DFT results

The (100) surface of AgCuIn4 in I422, no. 97 (film thickness 6.8 Å) was studied in DFT (PBEsol) (remark: doubtful), where its density of states within about 0.2 eV of the Fermi level equals 0.410 states/eV per atom.
The (110) surface of Pt in Fm-3m (9.7 Å film) was studied in RPBE+SOC, where its density of states within about 0.2 eV of the Fermi level equals 1.675 states/eV per atom.
Within DFT (PBE), a film, in (100) orientation, of Pt2GeSi (thickness: approx. 7 Å, indexing: ordered cell) is found to have a density of states within about 0.2 eV of the Fermi level of 0.413 states/eV per atom.
Within DFT (PBEsol), Mo (molybdenum) is found to have a density of states within about 0.2 eV of the Fermi level of 0.621 states/eV per atom and a mean Fermi velocity of 7.969 10⁵ m/s.
A (111) film of Cu (about 8 Å thick) was studied in DFT (PBE), where its density of states within about 0.2 eV of the Fermi level equals 0.338 states/eV per atom.
Within DFT (PBE), a (110) film of Rh (about 8 Å thick) is found to have a density of states within about 0.2 eV of the Fermi level of 1.612 states/eV per atom.
The (001) surface of C49 TiSi2 in Cmcm (7.1 Å film) was studied in DFT (PBEsol), where its density of states within about 0.2 eV of the Fermi level equals 0.453 states/eV per atom.
HfTiN2 in P4/mmm was studied in DFT (PBE), where its density of states within about 0.2 eV of the Fermi level equals 0.396 states/eV per atom and its mean Fermi velocity equals 7.545 10⁵ m/s.
A film, in (10-10) orientation, of GaAl (film thickness ~8 Å, {211}-oriented with respect to the parent cubic axes, In in place of the outermost Al) was studied in DFT (PBE) (remark: doubtful), where its density of states within about 0.2 eV of the Fermi level equals 0.441 states/eV per atom.
Within DFT (PBE), the (100) surface of Hf2CN in C2/m, no. 12 (film thickness 9.7 Å) is found to have a density of states within about 0.2 eV of the Fermi level of 0.386 states/eV per atom.
The (11-20) surface of CSi3 in R3m, no. 160 (film thickness 8.2 Å) was studied in DFT-LDA, where its density of states within about 0.2 eV of the Fermi level equals 0.290 states/eV per atom.
The (100) surface of LaIrSi3 in I4mm (4.3 Å film) was studied in DFT (PBEsol), where its density of states within about 0.2 eV of the Fermi level equals 0.647 states/eV per atom.
The (010) surface of Hf2CuAl3 in Cm (8.6 Å film) was studied in DFT (PBE), where its density of states within about 0.2 eV of the Fermi level equals 0.516 states/eV per atom.
Within rev-vdW-DF2, Fe2PCl in P4mm, no. 99 (remark: doubtful) is found to have a density of states within about 0.2 eV of the Fermi level of 0.727 states/eV per atom and a mean Fermi velocity of 2.390 10⁵ m/s.
The (100) surface of Fe2AlB2 in Cmmm, no. 65 (film thickness 7.2 Å) was studied in DFT (PBEsol), where its density of states within about 0.2 eV of the Fermi level equals 0.690 states/eV per atom, its spin polarisation near the Fermi level equals -22.81 % and its largest spin moment on one atom equals 1.009 μB.
The (100) surface of AlSb (aluminum antimonide) in Cmcm, no. 63 (film thickness 5.5 Å) was studied in DFT-LDA (remark: doubtful), where its density of states within about 0.2 eV of the Fermi level equals 0.444 states/eV per atom.